Calculated properties

With PBEsol ΔSCF on HSE06 geometries, we obtain for a Si atom (bonded to 4 Si at 2.36 to 2.52 Å; 3.5 Å from the defect's centre; 8.5 Å into the Si from the interface) at a Si vacancy (charge 0; 6.7 Å into the Si from the interface) in a stack of Si(110)–SiO2 interface (remark: atoms' shifts narrowly missed their lab check; one small model of the interface; the frozen core made Si's shifts 12% too large in test molecules) a silicon 2p core-electron binding energy relative to its average inside the Si with the defect absent of 0.12 eV, a Si 2p initial-state shift with respect to the average binding energy in the interior of the silicon without the defect of 0.26 eV and a final-state contribution to the Si 2p core-level shift relative to the mean line inside defect-free Si of -0.14 eV.

With HSE06 ΔSCF, we obtain for a Si atom (bonded to 4 C at 1.79 to 1.92 Å; 1.8 Å from the defect's centre; 1.4 Å into the 4H-SiC from the interface at the C face (000-1) of 4H-SiC) at a C dangling bond (backed by three Si) (charge -1; 0.8 Å into the 4H-SiC from the interface at the C face (000-1) of 4H-SiC) in a stack of 4H-SiC slab with SiO2-covered polar surfaces (remark: atoms' shifts narrowly missed their lab check; one small model of the interface; the frozen core made Si's shifts 12% too large in test molecules) a Si 2p BE shift (reference: mean peak position inside defect-free 4H-SiC) of -1.01 eV.

With HSE06 ΔSCF, we obtain for a Si atom (bonded to 1 H at 1.48 Å, 1 O at 1.65 Å and 2 Si at 2.32 Å; 0.7 Å into the Si from the interface) in a stack of Si(001)–HfSiO4 interface (remark: atoms' shifts narrowly missed their lab check; one small model of the interface; the frozen core made Si's shifts 12% too large in test molecules) a Si 2p CLS vs. mean BE inside the Si of 0.83 eV.

Calculations on a Si atom (bonded to 3 Si at 2.36 to 2.44 Å and 1 Ge at 2.66 Å; 2.2 Å from the defect's centre; 2.3 Å into the Si0.75Ge0.25 from the interface) at a Ge vacancy (charge 0; 0.5 Å into the Si0.75Ge0.25 from the interface) in a stack of Si0.75Ge0.25(001)/SiO2 heterostructure with the Si0.75Ge0.25 epitaxially strained to Si with r2SCAN ΔSCF on HSE06 geometries (remark: atoms' shifts narrowly missed their lab check; one small model of the interface; the alloy is an ordered stand-in; atoms move off their sites; the frozen core made Si's shifts 12% too large in test molecules) yield a ΔBE(Si 2p) vs. the interior average of defect-free Si0.75Ge0.25 of 0.12 eV.

With PBEsol ΔSCF on r2SCAN geometries, we obtain for the O_i-F_i associate in diamond cubic Si (No. 227) (charge -1, atom: Si with 1 O at 1.65 Å, 1 F at 1.84 Å and 3 Si at 2.34 to 2.42 Å, 1.7 Å from the defect) (remark: such values missed their lab check; one k-point can split like atoms by about 0.3 eV; the frozen core may make Si's shifts 10 to 20% too large) a ΔEB(Si 2p) relative to the perfect crystal of 0.36 eV.

Calculations on v_Si in 4H-SiC (4H polytype, charge -4, on the Si site with 4 C at 1.88 to 1.89 Å, atom: Si with 4 C at 1.77 to 1.92 Å, 3.0 Å from the defect) with r2SCAN ΔSCF (remark: such values missed their lab check; the frozen core may make Si's shifts 10 to 20% too large) yield a Si 2p core-level shift relative to the same site in the perfect crystal of -1.95 eV, a Si 2p XPS chemical shift vs. the mean of all silicon sites in the defect-free crystal of -1.93 eV, a Si 2p initial-state CLS vs. the equivalent site in defect-free bulk of -1.93 eV and a final-state term of the Si 2p CLS (referenced to the equivalent site in the defect-free bulk) of -0.02 eV.